Computed values

formula  symmetry  theory  result  expt.
CuWO4  P2/c  r2SCAN+U  calculated density 7.84 g/cm³; energy relative to the most stable decomposition products 9 meV/atom  CuWO4 (P-1): density 7.5 g/cm³ (298 K)
BaCrHfO6  P2_1/m  r2SCAN  magnetization M 0.00 μB/atom  -
Mn4Co4Ni(20-23) slab  P-3m1  r2SCAN  vacuum work function 3.74 eV  -
RuPoBr6  R-3  r2SCAN+rVV10  formation energy from the elements -0.38 eV/atom  -
CrTiF8  C2/c  r2SCAN+U+rVV10  formation energy from the elements -3.08 eV/atom  -
FeRhAl2  P4/mmm  r2SCAN  bulk modulus B 156 GPa  -
NaZnP(11-24) slab  P6_3/mmc  r2SCAN  γ_surf 0.69 J/m2  -
ZrFe2Cu  R3m  r2SCAN  formation energy from the elements -0.04 eV/atom  -
InSi2BS6  P1  a learned potential, on a structure that the potential relaxed and DFT didn't  volume after relaxation with a machine-learning interatomic potential instead of DFT 19.97 Å3/atom; ΔEf with both energy and relaxation from an ML potential instead of DFT -0.667 eV/atom; ΔE_MLIP vs. competing phases (MLIP-relaxed, not DFT-relaxed) 55 meV/atom  -
V2FeCo(331) slab  Fm-3m  r2SCAN+rVV10  γ_surf 3.09 J/m2  -
Y4MnN5  Cmcm  r2SCAN  computed Eg^dir 0.71 eV  -
RuWO5  Cc  r2SCAN+rVV10  magnetization M 0.00 μB/atom  -